{"compound": "c-boron monoarsenide", "system": "complex formed by a B-site vacancy and Be substituting for B, energetically preferred configuration in each charge state", "method": "HSE06", "remark": "the spin is unsure; not checked against measurements", "defect relaxation volume for q = 0 [Å^3]": 3.1, "lowest (most negative or least positive) strain derivative of the formation energy among defect orientations, (001) biaxial tension, q = 0 [meV/%]": -126, "upper bound over defect orientations of the formation energy change per unit tensile biaxial strain in the (001) plane, defect charge 0 [meV/%]": 122, "dE_f/dε for uniaxial stress ∥ [110] (ε > 0 in tension, q = 0, min. over orientations) [meV/%]": -70, "rate of change of the formation energy with uniaxial-stress tensile strain along [110], q = 0, highest value over orientations [meV/%]": 117}
{"compound": "clean (10-10) surface of wurtzite ZnO", "system": "surface Zn atom (bonded to 3 O, and to N of the adsorbate; 0.1 Å above the adsorbate-free surface's top heavy atom; one of 2 alike) beside the adsorbed product of the step SiH2(NEt2)2 → SiH2(NEt2)* + NEt2*, coverage 0.75 × 10¹⁴ cm⁻²", "method": "PBEsol ΔSCF on r2SCAN+rVV10 geometries", "remark": "its lab check passed, but had no case like this; the product may have lower forms", "XPS chemical shift of Zn 2p3/2 from the substrate component [eV]": 0.00}
{"compound": "W(110) surface reaction step WO2Cl2(s) + AlH2(s) → AlH2Cl(s) + WO2Cl(s), with (s) denoting an adsorbed surface species", "method": "harmonic transition-state theory on RPBE//rev-vdW-DF2", "remark": "an earlier saddle may be higher", "log10 of the reverse rate constant in s⁻¹ at 300 °C, per site at unit coverages": 1.9}
{"compound": "8-formula-unit KTaO3 perovskite supercell with 4 Nb substituted for Ta", "system": "single special quasi-random cell, stress-free bulk, Cc, pseudocubic a ≤ b ≤ c, single domain, 0 K, fixed strain", "method": "LDA", "remark": "the same calculation in r2SCAN+rVV10 missed its lab check; the cell is polar, so this may be a frozen ferroelectric's response; the soft mode is very sensitive to the pseudopotentials", "average static dielectric constant": 202, "static dielectric constant along a": 186, "static relative permittivity along the b axis": 209, "static dielectric constant along c": 209}
{"compound": "Mo(110) (clean surface)", "system": "C atom (in C8H20N2Si; bonded to 3 H and C; 3.1 Å above the adsorbate-free surface's top heavy atom; one of 2 alike) of reacted SiH2(NEt2)2 (split into C8H21N2Si (on Mo) and H (on Mo)), coverage 0.65 × 10¹⁴ cm⁻²", "method": "r2SCAN ΔSCF on r2SCAN+rVV10 geometries", "remark": "its lab check passed, but had no case like this; other products may be lower", "C 1s binding energy (referenced to the Fermi level, calibrated to one measured line) [eV]": 284.67}
{"compound": "GaN(10-10) carrying 2.0 × 10¹⁴ HCl cm⁻² on a termination of one NH2 per top Ga and one H per top N", "system": "lateral cell area of 0.99 nm²", "method": "RPBE//r2SCAN+rVV10", "E_vac(modified) − E_vac(unmodified), each relative to the potential deep in the slab [eV]": 0.98}
{"compound": "interstitial O near the a-HfO2/a-Al2O3 interface", "system": "layer: amorphous Al2O3, distance from interface 1: 1.7 Å, bonded atoms: 2 Al + 1 Hf (charge +2), 3 Al (charge -2)", "method": "HSE06", "remark": "one site in one model; the defect moves or rebonds away from this site; its depth differs with its charge", "total spin magnetization in charge state +1 [Bohr magnetons]": 1, "minimum bond length at the O atom (O–Al bond), charge state +1 [Å]": 1.809, "q_IAO(O), charge state +1 [e]": -0.83, "largest atomic Hirshfeld spin population, on O, charge state +1 [Bohr magnetons]": 0.47}
{"compound": "bare Al(111)", "system": "C atom (in C5H7CuO2; bonded to O and 2 C; one of 2 alike) of the adsorbed product of the step Cu(acac)2 → Cu(acac)* + acac*, coverage 0.91 per nm²", "method": "r2SCAN ΔSCF on r2SCAN+rVV10 geometries", "remark": "not checked against measurements; the product may have lower forms", "carbon 1s chemical shift (initial-state part, relative to carbon bonded to 4 H in CH4 vapour, after adding the work function of the surface without adsorbates) [eV]": 4.01}
{"compound": "the gas-phase protolysis Pt(MeCp)(CH3)2Cl + HCl → Pt(MeCp)(CH3)Cl2 + CH4", "method": "r2SCAN-D4//ωB97X-D3(BJ)", "remark": "the same calculation in ωB97M-V missed its lab check on transition metals' reaction enthalpies", "ΔrH(298 K) [kJ mol⁻¹]": -57.8}
{"compound": "reaction chd* → cyclo[CH2CHCHCHCHCH]* + H* on Ir(111) precovered with 3.1 acac per nm²", "system": "1.61 nm² cell, acac: acetylacetonate, chd: 1,3-cyclohexadiene", "method": "harmonic transition-state theory on optB88-vdW//rev-vdW-DF2", "remark": "the same calculation in rev-vdW-DF2 missed its lab check on clean surfaces' barriers; the layer has a lower arrangement that the search missed; the layer rearranges into a higher form than its reference, and a lower one may exist; the search may have missed a lower arrangement of the layer; may be too fast, as any rise to the separated fragments isn't counted", "base-10 logarithm of the forward reaction rate constant in s⁻¹ at 200 °C": -2.8, "base-10 logarithm of the forward reaction rate constant in s⁻¹ at 300 °C": -0.7, "base-10 logarithm of the forward reaction rate constant in s⁻¹ at 400 °C": 0.9, "log10 of the probability of reaction per impinging gas molecule at 300 °C, provided the layer does not block it": -12.1}
{"compound": "a free-standing (100) film of 6 cation layers cut from polar orthorhombic (Pca21) HfO2", "system": "polar axis c, 1×2 cell, bare, doped with 1 Ce for Hf per 51 Å² cell, dopants in the second cation layer", "method": "r2SCAN+rVV10", "remark": "not checked against measurements", "mean CN_eff(Ce)": 6.6, "average Ce bond length [Å]": 2.263, "average atoms-in-molecules (AIM) charge on cerium [e]": 2.39, "average change in bond vectors far from the dopants [Å]": 0.01}
{"compound": "otherwise Cl-covered Ge(001)-2×1", "system": "reaction SiH3Cl(g) → SiH2Cl* + H* (dissociative adsorption) at the two atoms of one dimer (bare Ge and bare Ge), 2.56 nm² cell", "method": "transition-state theory on HSE06-D3(BJ)//r2SCAN+rVV10", "remark": "r2SCAN+rVV10 missed its lab check on barriers", "log10 of the number of barrier crossings per second per free site from the gas at 1 Torr, 300 °C": 2.3, "log10 of the number of barrier crossings per second per free site from the gas at 1 Torr, 400 °C": 2.2, "log10 of the number of barrier crossings per second per free site from the gas at 1 Torr, 500 °C": 2.2, "log10 of the rate constant in s⁻¹ from the adsorbed state at 300 °C": 7.4, "log10 of the rate constant in s⁻¹ from the adsorbed state at 400 °C": 8.2, "log10 of the rate constant in s⁻¹ from the adsorbed state at 500 °C": 8.7}
{"compound": "protonolysis reaction SnCl4 + CH3C(O)OH → Sn(CH3C(O)O)Cl3 + HCl in the gas phase", "method": "ωB97X-D3(BJ)", "reacting Sn-Cl bond length in reactant 1 [Å]": 2.28, "BO_Mayer(Sn–Cl) of the reacting bond in reactant 1": 1.04, "q_Hirshfeld(Sn) in the first reactant [e]": 0.56, "r(H-O) for the reacting bond of reactant 2 [Å]": 0.97, "Mayer bond order in reactant 2 of the H–O bond involved in the reaction": 0.95}
{"compound": "α-cristobalite SiO2(101) with 4.9 OCH3 per 100 Å²", "system": "etch step (*O)3Si(OCH3) + HF(g) + HF(g) → (*O)3SiF + CH3OH(g) + HF(g) (HF replacing OCH3, with a second HF as the proton's relay), periodic slab with a lateral area of 1.63 nm²", "method": "rev-vdW-DF2//r2SCAN+rVV10", "remark": "not checked against measurements", "energy of co-adsorption of both molecules prior to reaction (exothermic negative) [eV]": -0.97, "ΣE(isolated products) − ΣE(isolated reactants) [eV]": -0.24, "energy of the adsorbed products relative to the separated reactants [eV]": -1.32, "desorption energy E_des of both gas-phase products [eV]": 1.08}
{"compound": "non-crystalline In–Ga–Zn oxide with [In]:[Ga]:[Zn] = 5:1:6", "system": "Zn atom (bonded to 6 O; 3.68 Å from the defect) at an O vacancy (charge 0; the missing O was bonded to 1 In, 1 Ga and 2 Zn; nearest metals Ga at 1.4 Å, Zn at 1.6 Å, Zn at 1.7 Å, In at 2.7 Å and Zn at 3.3 Å)", "method": "LAK on r2SCAN geometries", "remark": "such values missed their lab check; a learned potential made the glass", "C_Q(⁶⁷Zn) [MHz]": -18.0}
{"compound": "reaction Sc(CH3NC(CH3)NCH2)Cp2* → ScCp2* + CH3NC(CH3)NCH2* on Sc/Si-terminated ScSi(010) (axes c < a < b)", "method": "r2SCAN+rVV10//rev-vdW-DF2", "remark": "the same calculation in rev-vdW-DF2 missed its lab check; an adsorbate's ring lies on the surface, and has nearly left its metal; only an estimate, as no saddle converged", "transition-state energy relative to the adsorbed reactant [eV]": 1.04}
{"compound": "the gas-phase ligand exchange GaH2(CH3) + AlH3 → GaH3 + AlH2(CH3)", "method": "PBE0-D3(BJ)//ωB97X-D3(BJ)", "remark": "not checked against measurements; the saddle lies below the separated products", "activation enthalpy at 298 K relative to the separated reactants on the singlet surface [kJ mol⁻¹]": -52.3}
{"compound": "ordered Mg0.125Zn0.875Se", "space_group": "F-43m, cubic", "system": "Sn substituting for Mg, ordered phase of the alloy", "method": "r2SCAN with HSE06 band edges", "remark": "the host's gap may be too narrow", "trap level Et − Ev (2+/+) [eV]": 1.31, "trap depth Ec − Et (2+/+) [eV]": 1.19, "trap level Et − Ev (+/0) [eV]": 1.76, "trap depth Ec − Et (+/0) [eV]": 0.74}
{"compound": "NaCl-type AlN with hafnium substituting for 2.08% of the cations and carbon for 2.08% of the anions", "system": "zero pressure, one Al47HfCN47 SQS", "method": "r2SCAN+rVV10", "remark": "this method missed its lab check", "energy referenced to the wurtzite polymorph [meV per formula unit]": 303.6}
{"compound": "near-interfacial interstitial C in a stack of nitrided SiO2 on the polar faces of 4H-SiC", "system": "0.6 Å into the amorphous SiO2 from interface 2, the C face, (000-1), of 4H-SiC against nitrided SiO2, bonded to 2 C at charge +2, bonded to 1 C + 3 Si at charge -2", "method": "HSE06", "remark": "one site in one model; one charge is only metastable; includes a wider rearrangement of the stack; its rebonding leaves an atom further out short of a bond; the defect moves or rebonds away from this site; not converged with the cell's size; its depth differs with its charge; this method missed its lab check", "0/-1 trap level above the valence band edge of 4H-SiC [eV]": 3.95, "0/-1 charge-transition level with respect to the 4H-SiC CBM, positive below it [eV]": -0.81, "defect level (0/-1) above EV of a-SiO2 [eV]": 6.23, "Ec − E(0/-1), amorphous SiO2 [eV]": 1.25}
{"compound": "monolayer HfSSe on monolayer GaSe, S-Hf-Se from the bottom, in AbbA CaB stacking", "system": "atomic planes listed from the bottom, A/B/C for anions, layers strained to share one in-plane unit cell", "method": "HSE06 on r2SCAN+rVV10 geometries", "remark": "not checked against measurements", "valence-band maximum (VBM) energy referenced to the upper vacuum level, at a fraction 0.17 of the path from Γ to K [eV]": -6.303, "contribution of layer 1 from the bottom to the valence band maximum [%]": 89, "contribution of layer 2 from the bottom to the valence band maximum [%]": 11, "M-valley conduction band edge Ec relative to the vacuum level on the upper side [eV]": -4.830, "projected weight of the lowest-energy conduction band state on layer 1 from the bottom [%]": 0.00, "projected weight of the lowest-energy conduction band state on layer 2 from the bottom [%]": 100}
{"compound": "amorphous oxide of In and Zn in the atomic ratio 1:2", "system": "O atom (neighbours Zn at 1.87 Å (which has 3 O), Zn at 1.99 Å (4 O), Zn at 2.00 Å (4 O), Zn at 2.03 Å (4 O); 2.8 Å from the defect) at an O vacancy (charge +2; the missing O was bonded to 1 In and 3 Zn; nearest metals Zn at 1.6 Å, Zn at 2.2 Å, Zn at 2.2 Å, In at 3.2 Å and In at 3.3 Å), spectral broadening 1 eV, measured ZnO peak used as the energy calibration standard", "method": "r2SCAN with a full core hole", "remark": "not checked against measurements; a learned potential made the glass; includes a lasting rearrangement of the glass", "X-ray absorption cross-section σ at O K-edge peak 1 of 4 [Mb]": 1.09, "O K-edge XAS peak cross-section (peak 2 of 4) [Mb]": 0.95, "σ_abs at the 3rd of 4 O K-edge peaks [Mb]": 0.47, "peak absorption cross section σ_peak at the oxygen K edge (4th peak out of 4) [Mb]": 0.45}
{"compound": "ordered Hf0.5Zr0.5O2", "space_group": "Pc, monoclinic", "system": "complex formed by La substituting for Zr and La substituting for Hf, polar orthorhombic phase, Hf and Zr in alternate (001) planes, charge 0, atom: Hf with 7 O at 2.03 to 2.31 Å, 3.6 Å from the defect", "method": "PBEsol ΔSCF on r2SCAN geometries", "remark": "such values missed their lab check, which had only other elements; the frozen core may make Hf's shifts 10 to 20% too large", "EB(Hf 4f) − EB(Hf 4f, perfect crystal) [eV]": -0.27}
{"compound": "MoSe2 (2H polytype, P63/mmc) containing 6.7×10²⁰ Si atoms per cm³ on 2.08% of its Se lattice sites", "system": "non-SOC calculation, bulk layered phase, ordered array of charge-neutral dopants, undoped lattice constants from r2SCAN+rVV10", "method": "r2SCAN on r2SCAN+rVV10 geometries", "remark": "not checked against measurements", "dopant-induced VB edge shift (host-core reference) [eV]": -0.053, "remaining spectral weight at the top of the valence band [%]": 89, "proportion of the VBM wavefunction residing on Si [%]": 1.1, "doping-induced conduction band edge shift (aligned at the host cores) [eV]": 0.016, "CBM spectral weight [%]": 95, "projection of the CBM state onto Si [%]": 0.1}
{"compound": "zinc-blende GaAs", "space_group": "F-43m", "system": "Fe on Ga's site, net spin 5 μB at charge 0 and 4 μB at charge -1", "method": "r2SCAN + one-dimensional multiphonon theory with HSE06 coupling", "remark": "other routes probably dominate; such values missed their lab check badly, and real capture can be far faster", "direct multiphonon electron capture cross-section at 300 K, charge state 0 [cm²]": 6.2e-23, "direct multiphonon hole capture cross-section at 300 K, charge state -1 [cm²]": 1.1e-21}
{"compound": "vapor-phase ligand metathesis of AlH2F with SiH4 giving AlH3 and SiH3F", "method": "ωB97X-D3(BJ)", "reacting Al-F bond length in reactant 1 [Å]": 1.66, "BO_Mayer(Al–F) of the reacting bond in reactant 1": 1.08, "q_Hirshfeld(Al) in the first reactant [e]": 0.61, "r(Si-H) for the reacting bond of reactant 2 [Å]": 1.48, "Mayer bond order in reactant 2 of the Si–H bond involved in the reaction": 0.96, "Hirshfeld charge on Si in the second reactant [e]": 0.29}
{"compound": "reaction MoH2Cp2* → MoHCp2* + H* on Si-terminated Mo5Si3(110)", "method": "r2SCAN+rVV10//rev-vdW-DF2", "remark": "this method puts whole depositions too far uphill", "energy of reaction with all species adsorbed separately [eV]": -0.91}
{"compound": "gaseous GeH2F2", "system": "name: difluorogermane", "method": "binary-encounter-Bethe (BEB) theory on G0W0 levels//ωB97X-D3(BJ)", "remark": "not checked against measurements", "⟨σ_ion v⟩ for Maxwellian electrons at kT_e = 2 eV [m³/s]": 2.6e-17, "⟨σ_ion v⟩ for Maxwellian electrons at kT_e = 3 eV [m³/s]": 3.9e-16, "⟨σ_ion v⟩ for Maxwellian electrons at kT_e = 5 eV [m³/s]": 4e-15, "⟨σ_ion v⟩ for Maxwellian electrons at kT_e = 10 eV [m³/s]": 2.9e-14}
{"compound": "hexagonal lanthanum sesquioxide", "space_group": "P-3m1, trigonal", "system": "complex formed by a La-site vacancy and Ge substituting for La, charge -1, spin 1/2, about C1 symmetry, nucleus: O with 1 Ge at 1.76 Å and 3 La at 2.56 to 2.95 Å, 2.66 Å from the atom with the most spin", "method": "r2SCAN on HSE06 geometries", "remark": "this charge is never the stable one; in a test radical the isotropic part was over 25% off the all-electron value", "Fermi contact hyperfine coupling a_iso of ¹⁷O [MHz]": -22.5, "A_dip(¹⁷O) (A∥ = A_iso + 2A_dip) [MHz]": -17.5}
{"compound": "reaction Rh(MeCp)(chd)* → Rh(chd)* + (MeCp)* on Rh(211) precovered with 7.3 CO per nm²", "system": "1.78 nm² cell, chd: 1,3-cyclohexadiene", "method": "optB88-vdW//rev-vdW-DF2", "remark": "the same calculation in rev-vdW-DF2 missed its lab check on clean surfaces' barriers", "transition-state energy relative to the adsorbed reactant [eV]": 0.95, "energy of the activated complex relative to the reactant in the gas phase [eV]": -1.62}
{"compound": "non-crystalline In–Ga–Zn oxide with [In]:[Ga]:[Zn] = 2:3:1", "system": "In atom (bonded to 5 O; 3.38 Å from the defect) at an O vacancy (charge +2; the missing O was bonded to 1 In and 2 Ga; nearest metals Ga at 2.4 Å, In at 2.5 Å, Ga at 3.4 Å, In at 3.4 Å and Ga at 3.4 Å)", "method": "LAK on r2SCAN geometries", "remark": "such values missed their lab check, which had only other elements; a learned potential made the glass; includes a lasting rearrangement of the glass; the sign means little, as η is near 1", "C_Q(¹¹⁵In) [MHz]": -217}
{"compound": "non-crystalline In–Ga–Zn oxide with [In]:[Ga]:[Zn] = 3:1:1", "system": "O atom (bonded to 1 In and 2 Ga; 3.36 Å from the defect) at an O vacancy (charge 0; the missing O was bonded to 1 In and 2 Ga; nearest metals In at 1.4 Å, Ga at 1.8 Å, Ga at 2.3 Å, In at 3.5 Å and In at 3.5 Å)", "method": "LAK on r2SCAN geometries", "remark": "such values missed their lab check; a learned potential made the glass; it may ionize in a larger cell", "¹⁷O C_Q [MHz]": 5.37}